Simulation summary

crystal, symmetry, theory, result
SrCaFe2As2F2, P4mm, r2SCAN, in-plane (ab) hole effective mass 0.51 m_e
LiCa2LaSe4, P2/m, r2SCAN+rVV10, effective mass of holes at 9° to the bc-plane normal 0.57 m_e; hole effective mass at 9° from the c axis 1.4 m_e; hole eff. mass (b direction) 2.3 m_e
Na2Sr3NpS6, C2/m, r2SCAN+rVV10, hole mass parallel to the c-axis 3.9 m_e; hole eff. mass (b direction) 38 m_e; hole effective mass along a* 48 m_e
K7Au3O2, I4/mmm, r2SCAN, in-plane (ab) hole effective mass 1.5 m_e
CsAsF6, R-3, r2SCAN, in-plane (ab) hole effective mass 40 m_e
RbLaVS4, P-1, r2SCAN+rVV10, effective hole mass along a direction 7 degrees from the crystallographic b axis 3.0 m_e; hole effective mass at 3° from the a axis 4.7 m_e; mh* (2° from c*) 23 m_e
C22H20N2O8, P-1, r2SCAN+rVV10, effective mass of holes at an angle of 15° to [01−1] 3.3 m_e; effective mass of holes at an angle of 13° to [1−10] 28 m_e
ordered Sr1.5Ca0.5Ge, Ibam, r2SCAN, hole mass parallel to the c-axis 0.44 m_e; hole mass along the a-axis 0.61 m_e; hole eff. mass (b direction) 2.5 m_e
Cs3IO5, Cmcm, r2SCAN, hole mass parallel to the c-axis 9.9 m_e
Ba2BiRuO6, P63/mmc, r2SCAN, in-plane (ab) hole effective mass 0.29 m_e; hole mass parallel to the c-axis 3.8 m_e
TlIn2Br2Cl, I4/mmm, r2SCAN+rVV10, in-plane (ab) hole effective mass 0.27 m_e; hole mass parallel to the c-axis 0.81 m_e
NiAuF5, C2/c, r2SCAN+U, hole mass parallel to the c-axis 1.9 m_e; hole eff. mass (b direction) 31 m_e; hole effective mass along a* 45 m_e